First-principles data

Formula  Case  Theory  Remark  Result
rock-salt CaO supercell with 8 of its 16 Ca atoms replaced by Ba  one quasi-random cell, stress-free, space group P1, pseudocubic axes a ≤ b ≤ c, single domain at 0 K and fixed strain  r2SCAN+rVV10 with PBEsol's Born charges and ε∞  not checked against measurements; the field probably drives it into or near another form  differential permittivity along b averaged over fields from −1 to +1 MV/cm 46.2; polarisation response to a 1 MV/cm field along b, in the less polarisable sense 2.47 μC cm⁻²; energy-storage density W at E = 1 MV/cm (E ∥ b, stiffer polarity) 1.20 J/cm³; field-induced polarization at 1 MV/cm along b in the softer sense 5.54 μC cm⁻²; volumetric capacitive energy density at 1 MV cm⁻¹ along b, for the field sign giving the larger induced polarization 3.61 J/cm³
a-In–Ga–Zn–O with cation ratio In:Ga:Zn = 2:3:1  102 O atoms, defect-free, quenched sample 4  r²SCAN  not checked against measurements; a learned potential made the glass  std dev of initial-state ΔBE(O 1s) over atomic sites 0.35 eV; most negative deviation of the initial-state oxygen 1s binding energy from its mean -0.91 eV; max. initial-state O 1s BE shift (vs. the mean of these O atoms) 1.05 eV